Computed values

According to hybrid DFT (HSE06), lithium yttrium uranium selenide (Li2Y2USe6) [No. 12] has a calculated least direct gap of 2.56 eV.